Computed values

low-cristobalite SiO2(101) carrying 4.9 single (Q³) SiOH groups per 100 Å², reaction O-SiH(NMe2)2* + H2O → O-Si(NMe2)2(OH)* + H2 (co-reactant's ligand exchange; following O-H* + SiH(NMe2)3 → O-SiH(NMe2)2* + HNMe2; the grafted Si is bonded to one O of the surface), in-plane supercell area of 1.63 nm²; HSE06-D3(BJ)//r²SCAN+rVV10 with a ωB97M-V cluster correction (remark: not checked against measurements); ΔE_ads of the pre-reaction complex (negative when bound) -0.68 eV; final-state energy with the by-product desorbed, referenced to the isolated reactants -1.06 eV; E(adsorbed products before desorption) − E(separated reactants) -0.68 eV
Ge(100)-(2×1), with one SH and one H on each dimer, and every SH on the same side of the row, reaction S-H* + Ti(NMe2)4 → S-Ti(NMe2)3* + HNMe2 (first ligand exchange), 1.28 nm² cell; rev-vdW-DF2//r²SCAN+rVV10 (remark: not checked against measurements); adsorption energy of the reactant before it reacts (negative values mean binding) -0.63 eV; energy change on going from the separated reactants to the separated products -0.72 eV; ΔE_rxn from the separated reactants to the separated products, at the most favourable site found -1.03 eV; energy of reaction from isolated reactants to adsorbed products, before any product desorbs -1.23 eV; E_des of the gaseous product 0.50 eV